When P on S's site in Mg2SiS4 (space group Fd-3m) is calculated with r2SCAN, against HSE06's band edges, the donor level below the CBM is 0.74 eV, the EA − EV is 1.80 eV and the depth of the defect's deepest level from the nearer band edge is 0.74 eV.

We ran r2SCAN, against HSE06's band edges on P on S's site in ZnHfS3 (space group Pnma) and found that its donor level below the CBM is 1.70 eV, its EA − EV is 0.96 eV and its depth of the defect's deepest level from the nearer band edge is 0.96 eV.

We ran r2SCAN, against HSE06's band edges on the hydrogen interstitial in cubic Sn₂K₂O₃ and found that its donor level below the CBM is 1.18 eV, its acceptor level of interstitial hydrogen above the valence-band maximum is 0.67 eV and its depth of the defect's deepest level from the nearer band edge is 0.67 eV.

When the hydrogen interstitial in RhZrAs (space group F-43m) is calculated with r2SCAN+rVV10, against HSE06's band edges, the donor level below the CBM is 0.89 eV, the energy of the defect's acceptor level (E_VBM = 0) is 0.85 eV and the depth of the defect's deepest level from the nearer band edge is 0.85 eV.

When Y on Th's site in Th21As4O36 (space group P-6) is calculated with r2SCAN, against HSE06's band edges, the donor level below the CBM is 0.73 eV, the energy of the defect's acceptor level (E_VBM = 0) is 0.94 eV and the depth of the defect's deepest level from the nearer band edge is 0.73 eV.

We ran r2SCAN, against HSE06's band edges on the hydrogen interstitial in HfBaN₂ (space group P4/nmm) and found that its donor level below the CBM is 0.34 eV, its energy of the defect's acceptor level (E_VBM = 0) is 1.95 eV and its depth of the defect's deepest level from the nearer band edge is 0.34 eV.

When interstitial H in CdZnTe2 (space group I-42d) is calculated with r2SCAN, against HSE06's band edges, the donor level below the CBM is 0.72 eV, the acceptor level of interstitial hydrogen above the valence-band maximum is 1.09 eV and the depth of the defect's deepest level from the nearer band edge is 0.72 eV.

When selenium at the bromine position in ThPbBr₆ (space group P-6) is calculated with r2SCAN+rVV10, against HSE06's band edges, the donor level below the CBM is 2.58 eV, the EA − EV is 1.31 eV and the depth of the defect's deepest level from the nearer band edge is 1.31 eV.

When nitrogen at the oxygen position in spinel Mg₂GeO₄ is calculated with r2SCAN, against HSE06's band edges, the donor level below the CBM is 3.49 eV, the EA − EV is 3.16 eV and the depth of the defect's deepest level from the nearer band edge is 2.06 eV.

We ran r2SCAN+rVV10, against HSE06's band edges on the hydrogen interstitial in double perovskite CuCs₂SbCl₆ and found that its donor level below the CBM is 1.09 eV, its energy of the defect's acceptor level (E_VBM = 0) is 0.57 eV and its depth of the defect's deepest level from the nearer band edge is 0.57 eV.

When calcium at the potassium position in layered perovskite ZnK₂F₄ is calculated with r2SCAN, against HSE06's band edges, the donor level below the CBM is 0.94 eV and the depth of the defect's deepest level from the nearer band edge is 0.94 eV.

We ran r2SCAN, against HSE06's band edges on phosphorus at the sulfur position in AlLiS₂ (space group Pna2₁) and found that its donor level below the CBM is 4.37 eV, its EA − EV is 2.36 eV and its depth of the defect's deepest level from the nearer band edge is 2.36 eV.

When the hydrogen interstitial in Cu₃KS₂ (space group P-3m1) is calculated with r2SCAN, against HSE06's band edges, the donor level below the CBM is 1.88 eV, the acceptor level of interstitial hydrogen above the valence-band maximum is 1.47 eV and the depth of the defect's deepest level from the nearer band edge is 0.88 eV.

When phosphorus at the sulfur position in CuLi₃SiS₄ (space group Pnma) is calculated with r2SCAN, against HSE06's band edges, the donor level below the CBM is 3.29 eV, the energy of the defect's acceptor level (E_VBM = 0) is 1.11 eV and the depth of the defect's deepest level from the nearer band edge is 1.11 eV.

When phosphorus at the sulfur position in Al₂Zn₂S₅ (space group C2) is calculated with r2SCAN+rVV10, against HSE06's band edges, the donor level below the CBM is 4.05 eV, the EA − EV is 0.98 eV and the depth of the defect's deepest level from the nearer band edge is 0.98 eV.

We ran r2SCAN+rVV10, against HSE06's band edges on the hydrogen interstitial in KGeBr₃ (space group R3c) and found that its donor level below the CBM is 2.34 eV, its acceptor level of interstitial hydrogen above the valence-band maximum is 0.73 eV and its depth of the defect's deepest level from the nearer band edge is 0.73 eV.

We ran r2SCAN, against HSE06's band edges on boron at the silicon position in PbSiO₃ (space group Pnma) and found that its donor level below the CBM is 3.73 eV.

When the hydrogen interstitial in SnSrS₂ (space group P2₁/c) is calculated with r2SCAN+rVV10, against HSE06's band edges, the donor level below the CBM is 0.85 eV, the acceptor level of interstitial hydrogen above the valence-band maximum is 1.00 eV and the depth of the defect's deepest level from the nearer band edge is 0.85 eV.

We ran r2SCAN+rVV10, against HSE06's band edges on the hydrogen interstitial in ZrCu₂Br₆ (space group C2) and found that its donor level below the CBM is 1.24 eV, its acceptor level of interstitial hydrogen above the valence-band maximum is 1.56 eV and its depth of the defect's deepest level from the nearer band edge is 1.24 eV.

We ran r2SCAN, against HSE06's band edges on the hydrogen interstitial in Th₃LaN₅ (space group R3m) and found that its donor level below the CBM is 0.60 eV, its acceptor level of interstitial hydrogen above the valence-band maximum is 1.38 eV and its depth of the defect's deepest level from the nearer band edge is 0.60 eV.

We ran r2SCAN, against HSE06's band edges on the hydrogen interstitial in Ir₂MgSe₄ (space group Fd-3m) and found that its donor level below the CBM is 0.95 eV, its acceptor level of interstitial hydrogen above the valence-band maximum is 0.89 eV and its depth of the defect's deepest level from the nearer band edge is 0.89 eV.